Computed values

The (10-11) surface of CrGa (R-3m) (ending in Cr2Ga over 3 Cr and, on the other side, ending in Cr over 2 Ga) was studied in r2SCAN meta-GGA, where its mean specific surface energy equals 1.33 J/m^2 and its half the trace of the mean surface stress tensor (tensile positive) equals 1.1 N/m.
Within r2SCAN+U, La2MoO5 (100) (P4/m) (terminated by half a layer of O, with LaO2 beneath and, on the other side, terminated by half a layer of O, with La beneath) is found to have a mean specific surface energy of 1.15 J/m^2 and a half the trace of the mean surface stress tensor (tensile positive) of 0.0 N/m.
Within r2SCAN meta-GGA, Ti6InSn (001) (Amm2) (In-terminated, with Ti beneath and, on the other side, Sn-terminated, with Ti beneath) is found to have a mean specific surface energy of 1.60 J/m^2 and a half the trace of the mean surface stress tensor (tensile positive) of 1.0 N/m.
In2GeTe (101) (I-42d) (terminated by half a layer of Te, with In beneath) was studied in r2SCAN+rVV10, where its mean specific surface energy equals 0.71 J/m^2 and its half the trace of the mean surface stress tensor (tensile positive) equals 0.7 N/m.
The (001) surface of MnNi6Ge (P4/mmm) (ending in MnNi2Ge over 4 Ni and, on the other side, ending in 4 Ni over MnNi2Ge) was studied in r2SCAN meta-GGA, where its mean specific surface energy equals 2.30 J/m^2 and its half the trace of the mean surface stress tensor (tensile positive) equals 2.0 N/m.
Within r2SCAN meta-GGA, Sr4Ca3Sn3N2 (001) (Cmmm) (Sr2Sn3-terminated, with Sr2Ca3N2 beneath and, on the other side, Sr2Ca3N2-terminated, with Sr2Sn3 beneath) is found to have a mean specific surface energy of 0.82 J/m^2 and a half the trace of the mean surface stress tensor (tensile positive) of 0.5 N/m.
Mo2Cu3Ga8 (100) (I-43d) (terminated by 4 Cu, with Mo2Cu beneath and, on the other side, Mo2Cu-terminated, with 4 Ga beneath) was studied in r2SCAN meta-GGA, where its mean specific surface energy equals 1.69 J/m^2 and its half the trace of the mean surface stress tensor (tensile positive) equals 0.5 N/m.
The (110) surface of YbMo2Al4 (I4/mmm) (ending in YbAl2 over Al and, on the other side, ending in Al over 2 Mo) was studied in r2SCAN meta-GGA, where its mean specific surface energy equals 1.75 J/m^2 and its half the trace of the mean surface stress tensor (tensile positive) equals 2.8 N/m.
SrPdAgGe2 (101) (I-4m2) (Sr-terminated, with Pd beneath and, on the other side, Ag-terminated, with Ge beneath) was studied in r2SCAN meta-GGA, where its mean specific surface energy equals 0.95 J/m^2 and its half the trace of the mean surface stress tensor (tensile positive) equals 0.8 N/m.
Within r2SCAN meta-GGA, the (100) surface of B2 ScIr (Pm-3m) (ending in Sc over Ir and, on the other side, ending in Ir over Sc) is found to have a mean specific surface energy of 2.72 J/m^2 and a half the trace of the mean surface stress tensor (tensile positive) of 0.2 N/m.
SnTaS2 (0001) (P6_3/mmc) (S-terminated, with Ta beneath and, on the other side, Sn-terminated, with S beneath) was studied in r2SCAN meta-GGA, where its mean specific surface energy equals 0.40 J/m^2 and its half the trace of the mean surface stress tensor (tensile positive) equals -0.6 N/m.
Within r2SCAN meta-GGA, La8Ir5Pd (110) (I-4) (Pd-terminated, with Ir beneath and, on the other side, Ir-terminated, with La beneath) is found to have a mean specific surface energy of 0.93 J/m^2 and a half the trace of the mean surface stress tensor (tensile positive) of 0.2 N/m.
TbNi4Au (110) (F-43m) (terminated by 2 Ni, with TbNi2Au beneath and, on the other side, TbNi2Au-terminated, with 2 Ni beneath) was studied in r2SCAN meta-GGA, where its mean specific surface energy equals 1.87 J/m^2 and its half the trace of the mean surface stress tensor (tensile positive) equals 1.8 N/m.
Y2Co3Ni (01-12) (R-3m) (Y-terminated, with CoNi beneath and, on the other side, terminated by 2 Co, with Y beneath) was studied in r2SCAN meta-GGA, where its mean specific surface energy equals 1.76 J/m^2 and its half the trace of the mean surface stress tensor (tensile positive) equals 1.3 N/m.
Within r2SCAN meta-GGA, SrCa15 (001) (P4/mmm) (terminated by 2 Ca, with 2 Ca, 2 Ca, 2 Ca, 2 Ca, 2 Ca and SrCa beneath and, on the other side, terminated by 2 Ca, with SrCa beneath) is found to have a mean specific surface energy of 0.49 J/m^2 and a half the trace of the mean surface stress tensor (tensile positive) of 0.3 N/m.
Within r2SCAN meta-GGA, YPdAu2 (010) (Pmmn) (terminated by 2 Au, with YPd beneath and, on the other side, YPd-terminated, with 2 Au beneath) is found to have a mean specific surface energy of 1.36 J/m^2 and a half the trace of the mean surface stress tensor (tensile positive) of 1.9 N/m.